First-principles data

HSE06 run on lithium magnesium gallium oxide LiMg3GaO5 [Cm, no. 8] finished: calculated minimum direct band gap = 5.89 eV, ρ = 4.23 g/cm³